crystal; symmetry; theory; N(E_F) [per eV per atom]
Mg4Zn2Ga5; P2/m; r²SCAN; 0.32